First-principles data

[CAM-B3LYP] RaIn2P2 (P63/mmc), point defect Pb_{In}, substituted fraction x = 1/12 (remark: doubtful): net spin moment of the cell = 0.500 μB, largest spin moment on one atom = 0.108 μB
[PBEsol] Mg2OS (Pmmn), P substituting for S, 1 in 8: net spin moment of the cell = 1 μB, largest spin moment on one atom = 0.375 μB
[PBEsol] trirutile-type NiTa2O6, point defect Ag_{Ta}, dopant: Ag, 12.5% (remark: doubtful: the moment doesn't fit the electron count, so bands are partly filled on this k-mesh): net spin moment of the cell = 5.708 μB, largest spin moment on one atom = 1.520 μB
[BEEF-vdW] SrGeN2 (P21/c), neutral point defect V_{Sr}, periodic cell with 32 atoms: net spin moment of the cell = 2 μB, largest spin moment on one atom = 0.453 μB
[r2SCAN] anticotunnite Li2O, point defect Cd_{Li} (3-fold site), substituted fraction x = 1/32: net spin moment of the cell = 1 μB, largest spin moment on one atom = 0.166 μB
[PBEsol] ordered ZnS0.5Te0.5 (P3m1), neutral point defect V_{Zn} (site 4 of 8), periodic cell with 48 atoms (remark: doubtful): net spin moment of the cell = 0.343 μB, largest spin moment on one atom = 0.056 μB
[r2SCAN+rVV10] Ni2GeO4 (Fd-3m), point defect Al_{Ni}, substituted fraction x = 1/8 (remark: doubtful: the moment doesn't fit the electron count, so bands are partly filled on this k-mesh): net spin moment of the cell = 13.14 μB, largest spin moment on one atom = 1.639 μB
[PBEsol] Ruddlesden–Popper Ba3Sn2O7, point defect In_{Sn}, substituted fraction x = 1/4: net spin moment of the cell = 1 μB, largest spin moment on one atom = 0.137 μB
[mBEEF] BaZrN2 (I-42d), point defect C_{N}, dopant: C, 25%: net spin moment of the cell = 1 μB, largest spin moment on one atom = 0.339 μB
[vdW-DF-cx] cubic In2O3, point defect Ni_{In} (site 1 of 2), substituted fraction x = 1/16: net spin moment of the cell = 1 μB, largest spin moment on one atom = 0.775 μB
[r2SCAN+rVV10] Ni3Se4O10Cl2 (C2/m), Bi substituting for Se, 1 in 8 (remark: not the ground state): net spin moment of the cell = 11 μB, largest spin moment on one atom = 1.655 μB
[r2SCAN] Sr2CoTaO6 (Fm-3m), point defect Ir_{Co}, substituted fraction x = 1/4: net spin moment of the cell = 12 μB, largest spin moment on one atom = 3.020 μB